amorphous form of In₂O₃, In atom (bonded to 5 O; 2.84 Å from the defect) at interstitial H (charge +1; as a hydroxyl; nearest metals In at 2.4 Å, In at 2.7 Å, In at 2.7 Å, In at 2.8 Å and In at 2.8 Å) | HSE06 on r2SCAN geometries (remark: such values missed their lab check, which had only other elements; a learned potential made the glass) | quadrupole coupling C_Q of ¹¹⁵In 195 MHz
amorphous indium zinc oxide with an atomic In:Zn ratio of 5:1, In atom (bonded to 5 O; to 6 O without the defect; 2.43 Å from the defect) at an O vacancy holding two H (charge 0; as two H on metals; the missing O was bonded to 2 In and 1 Zn; nearest metals Zn at 1.9 Å, In at 2.2 Å, In at 2.4 Å, Zn at 3.2 Å and In at 3.4 Å) | r2SCAN meta-GGA (remark: such values missed their lab check, which had only other elements; a learned potential made the glass; the structure isn't a minimum in HSE06) | quadrupole coupling C_Q of ¹¹⁵In -298 MHz | field-gradient asymmetry η 0.56
amorphous In-Ga-Zn oxide (In:Ga:Zn = 10:1:1), In atom (with a share of the trapped electrons; neighbours O at 2.14, 2.20, 2.22 and 2.35 Å; nearest metal In at 2.92 Å; 1.78 Å from the defect) at an O vacancy with one H 2.1 Å away (charge -1; as H on metal; the missing O was bonded to 3 In and 1 Zn; the metals nearest to the vacant site are In at 1.6 Å, In at 1.8 Å, Zn at 2.4 Å, In at 2.8 Å and In at 3.5 Å) | LAK on r2SCAN geometries (remark: such values missed their lab check, which had only other elements; a learned potential made the glass; it may ionize in a larger cell; metals trap two of the electrons, and in HSE06 such forms are almost never as stable as charge +1) | quadrupole coupling C_Q of ¹¹⁵In -231 MHz | field-gradient asymmetry η 0.37
amorphous indium gallium oxide with an atomic In:Ga ratio of 3:1, In atom (bonded to 4 O; to 5 O without the defect; 2.17 Å from the defect) at an O vacancy with one H 2.3 Å away (charge -1; as H on metal; the missing O was bonded to 4 In; the metals nearest to the vacant site are Ga at 1.6 Å, In at 2.2 Å, In at 2.3 Å, In at 2.6 Å and In at 3.7 Å) | LAK on r2SCAN geometries (remark: such values missed their lab check, which had only other elements; a learned potential made the glass; it may ionize in a larger cell; metals trap two of the electrons, and in HSE06 such forms are almost never as stable as charge +1) | quadrupole coupling C_Q of ¹¹⁵In 329 MHz
amorphous In-Ga oxide (In:Ga = 2:1), In atom (bonded to 5 O; to 6 O without the defect; 3.99 Å from the defect) at an O vacancy (charge +2; the missing O was bonded to 2 In and 2 Ga; nearest metals In at 2.1 Å, Ga at 2.2 Å, In at 2.2 Å, Ga at 2.5 Å and Ga at 3.7 Å) | HSE06 on r2SCAN geometries (remark: such values missed their lab check, which had only other elements; a learned potential made the glass) | quadrupole coupling C_Q of ¹¹⁵In 373 MHz
a-InGaZnO (In:Ga:Zn = 3:2:1), In atom (neighbours O at 2.07, 2.11, 2.20, 2.23 and 2.36 Å; H at 1.79 Å; nearest metal Ga at 2.92 Å; 1.79 Å from the defect) at interstitial H (charge -1; as H on metal; nearest metals In at 1.8 Å, Ga at 2.0 Å, Zn at 2.0 Å, Ga at 2.8 Å and Ga at 3.1 Å) | HSE06 on r2SCAN geometries (remark: such values missed their lab check, which had only other elements; a learned potential made the glass; usually not the lowest form at this charge; the sign means little, as η is near 1) | quadrupole coupling C_Q of ¹¹⁵In -251 MHz | field-gradient asymmetry η 0.98